- rhombohedral Al3MnSb3Se in R3m, no. 160: HSE largest atomic moment 4.47 μB, lead of parallel spins over the best other order -24 meV per magnetic atom
- monoclinic PbGeTeSe in Cm, no. 8: HSE calculated band gap 0.76 eV
- orthorhombic Ge3As4(1 0 0) slab in Pnma, no. 62: r²SCAN ionization energy 5.19 eV
- hexagonal TiMgRb3Br9 in P6_322, no. 182: r²SCAN (remark: without LO-TO splitting) highest zone-center phonon 333 cm⁻¹
- rhombohedral AlS2 in R3m, no. 160: rev-vdW-DF2 density 2.78 g/cm³, energy above competing phases 384 meV/atom, states at Fermi level 0.60 per eV per atom
- cubic Bi3Pb4(2 1 1) slab in I-43d, no. 220: r²SCAN+rVV10 surface energy 0.50 J/m²
- AgInSnSe4 in I-4: r²SCAN+rVV10 calculated least direct gap 1.06 eV
- monoclinic PtFeSb6 in C2/m, no. 12: r²SCAN shear modulus 63 GPa, Young's modulus 154 GPa
- monoclinic Zn2CdBeP4 in Pc, no. 7: r²SCAN formation energy -0.17 eV per atom
- rhombohedral Cd3HgSe8 in R-3, no. 148, temperature: 300: Boltzmann equation in r²SCAN+rVV10 mean lattice thermal conductivity at 300 K by the Boltzmann equation in r2SCAN 0.83 W/(m K), lattice thermal conductivity in its worst direction at 300 K by the Boltzmann equation in r2SCAN 0.80 W/(m K), ratio of the best direction's lattice thermal conductivity to the worst's at 300 K by the Boltzmann equation in r2SCAN 1.09, mean width of the phonons, as a share of their frequency, at 300 K by the Boltzmann equation in r2SCAN 6.23 %, share of the lattice thermal conductivity that is tunnelling between modes at 300 K by the Boltzmann equation in r2SCAN 30.18 %
- SrPbTi2S6 in P21/m: r²SCAN with the gap of HSE06, with independent particles film's extinction coefficient k at 248 nm 1.90, film's refractive index n at 248 nm 2.74
- tetragonal La5AsS4 in I4/mmm, no. 139: r²SCAN+rVV10 formation energy -2.35 eV per atom
- tetragonal In2PtMo3Nb6 in P4_2/mmc, no. 131: r²SCAN bulk modulus 194 GPa
- triclinic Ga8Mg3Se9S6 in P1, no. 1: r²SCAN bulk modulus 37 GPa
- orthorhombic Al2LaN3 in Cmc2_1, no. 36: r²SCAN density 4.93 g/cm³, energy above competing phases 44 meV/atom, cohesive energy 5.81 eV/atom
- triclinic Tl2SiTe3 in P-1, no. 2: r²SCAN+rVV10 density 6.39 g/cm³, energy above competing phases 39 meV/atom, cohesive energy 3.06 eV/atom